Computed values

Formula & Space group & experiment & Theory & Remark & Energy of formation [eV/atom] \\
\hline
hafnium zirconium molybdenum oxide HfZrMo$_4$O$_{16}$ & Pm, no. 6 & - & DFT-r2SCAN & - & -2.60 \\
Ir2S3 & Pbcn & formation enthalpy -56 kcal/mol, or -0.486 eV/atom (298 K) & PET-OMAD-S+D3(BJ) (machine-learned potential) & - & -0.59 \\
copper zinc gallium sulfide Cu$_2$ZnGa$_2$S$_5$ & Cm, no. 8 & - & DFT-r2SCAN & - & -0.76 \\
In2GaTe2Se & I4mm & - & SevenNet-0 (machine-learned potential) & - & -0.31 \\
sodium tantalum vanadium telluride Na$_9$TaV$_2$Te$_{12}$ & P3m1, no. 156 & - & DFT-PBEsol & - & -0.54 \\
rubidium potassium copper arsenide Rb$_2$KCu$_3$As$_2$ & R$\bar{3}$m, no. 166 & - & DFT-r2SCAN & - & -0.36 \\
tin tungsten molybdenum sulfide SnWMoS$_6$ & Cm, no. 8 & - & r2SCAN+D3(BJ) & - & -0.65 \\
MgHgZn$_2$Se$_2$S$_2$ & Cm, no. 8 & - & SevenNet-l3i5 (machine-learned potential) & - & -0.73 \\
intermetallic ScTi$_2$Ir$_9$ & P4/mmm, no. 123 & - & DFT (LDA) & doubtful: it includes the strain energy of another functional's geometry & -0.68 \\
As$_2$S$_2$O & C2, no. 5 & - & r2SCAN+D3(BJ) & doubtful: it relaxed to a cell whose proportions differ from the given one's by over 8% & -0.47 \\
Ti$_4$SnN$_2$O & P$\bar{6}$m2, no. 187 & - & SevenNet-l3i5 (machine-learned potential) & - & -1.60 \\
scandium aluminum silicide ScAl$_2$Si$_2$ & P$\bar{3}$m1, no. 164 & - & PET-OMAD-S (machine-learned potential) & - & -0.32 \\
intermetallic Sc$_4$Cu$_2$ZnAl & R$\bar{3}$m, no. 166 & - & DFT-r2SCAN & - & -0.36 \\
intermetallic La$_2$Cu$_5$PdAl & Cm, no. 8 & - & PET-OMat-S (machine-learned potential) & - & -0.29 \\
SnGe$_4$Si & Cm, no. 8 & - & GAM & doubtful: it includes the strain energy of another functional's geometry & 0.10 \\
MoWVReS$_8$ & Cm, no. 8 & - & r2SCAN+D3(BJ) & - & -1.01 \\